Computed values

Formula	Symmetry	Method	E_f [eV/atom]
trigonal TiAgLiF6	P321, trigonal	r2SCAN	-3.03